NaLa(SO4)2·H2O (P3_121, trigonal) | DFT (r2SCAN) | density: 3.30 g/cm³ | energy above competing phases: -1 meV/atom | cohesive energy: 4.76 eV/atom
NiO4Te (P2_1/c, monoclinic) | hybrid DFT (HSE06) | theoretical band gap: 2.57 eV
La5NS4 (R-3m, rhombohedral) | DFT (r2SCAN) | volume: 24.0 Å³/atom
WS2 (tungsten sulfide) (P6_3/mmc, hexagonal) | HSE06+D3 | formation energy: -0.91 eV/atom [observed: formation enthalpy -62 kcal/mol (298 K)]
LiAsSe2 (Cc) | r2SCAN+rVV10 with independent particles and r2SCAN+rVV10's gap, where absorption reaches 1 per μm (remark: by direct transitions alone, 0.15 eV above the indirect gap) | photon energy at which absorption reaches 1 per μm: 0.93 eV
YPaAl2C3 (yttrium protactinium aluminum carbide) (P2_1/m, monoclinic) | r2SCAN, from the Fermi surface | mean plasma frequency: 0.32 eV
orthorhombic AlF6Li3 | hybrid DFT (HSE06) | theoretical least direct gap: 10.80 eV
InSn2Cl5 (indium tin chloride) (P2_1/c, monoclinic) | r2SCAN+rVV10 | magnetic moment: 0.00 μB/atom
BaBiO6SrTa (P2_1, monoclinic), temperature: 300, carriers: holes, doping: 19 | DFT (r2SCAN) | mobility of holes at 300 K by AMSET along the second-best axis: 18 cm²/(V s) | share of polar phonons in the pure crystal's scattering of holes at 300 K: 93 % | rate at which polar phonons scatter holes in the pure crystal at 300 K: 93.7 per ps | mobility with 10¹⁹ holes per cm³ at 300 K by AMSET: 31 cm²/(V s) | conductivity with 10¹⁹ holes per cm³ at 300 K by AMSET: 49 S/cm | holes' deformation potential: 3.5 eV
Cl2InRhSe2 (P2_1/m, monoclinic) | r2SCAN+rVV10 | electron effective mass: 1.20 m_e
Na3As-type Na3Sb | r2SCAN+rVV10 | density-of-states mass of the electrons: 0.12 mₑ | electron mass in the lightest direction: 0.12 mₑ | electron mass in the heaviest direction: 0.13 mₑ | electrons' distance to the next band at their edge: 1.59 eV | density-of-states mass of the holes: 2.92 mₑ | hole mass in the lightest direction: 1.08 mₑ
NaAlBr4 (sodium aluminum bromide) (I4_1/a, tetragonal) | r2SCAN, of the electrons alone, at long wavelengths | birefringence: 0.016 | refractive index: 1.726
Li3RhHg4 (Im-3m) | PBEsol, Reuss's bound at 300 K | Reuss bulk modulus at 300 K by PBEsol: 68.5 GPa
NaSnN (sodium tin nitride) (P6_3mc, hexagonal) | DFT (r2SCAN) | electron effective mass: 0.23 m_e
CdIBr (Pmc21) | HSE06+D3 | theoretical band gap: 3.40 eV
intermetallic CaCuGa3 (I4mm, tetragonal) | DFT (r2SCAN) | formation energy: -0.43 eV/atom
RbBaScBr6 (rubidium barium scandium bromide) (P2_1, monoclinic) | r2SCAN+rVV10 | magnetic moment: 0.00 μB/atom
BeO4PbSi (Cm, monoclinic) | DFT (r2SCAN) | volume: 12.7 Å³/atom
Na2Au3Ge (sodium gold germanide) (R-3m, rhombohedral) | DFT (r2SCAN) | formation energy: -0.32 eV/atom
Cu3Au-type InZr3 | DFT (r2SCAN) | root-mean-square Fermi velocity: 4.28 10⁵ m/s
Li2SrSnS4 (lithium strontium tin sulfide) (I-42m, tetragonal) | DFT-PBEsol | largest longitudinal piezoelectric stress coefficient: 0.38 C/m² | largest longitudinal piezoelectric strain coefficient: 8.6 pC/N | largest longitudinal piezoelectric voltage coefficient: 85.2 mV m/N | largest piezoelectric shear coefficient: 27.8 pC/N | hydrostatic piezoelectric coefficient: 0.0 pC/N | largest coupling of a longitudinal thickness vibration: 2.3 %
intermetallic CsAu2Cd2 (I4/mmm, tetragonal) | r2SCAN+rVV10 | magnetic moment: 0.00 μB/atom
CsMgH3 (cesium magnesium hydride) (R-3m, rhombohedral), carriers: holes | a thermal average over PBEsol's bands (fitted to HSE06's) | holes' conductivity mass on HSE06's bands: 1.186 mₑ
intermetallic BaMgSn (P4/nmm, tetragonal) | phonons alone in PBEsol, at 300 K | mean free path of electrons at 300 K: 19.1 nm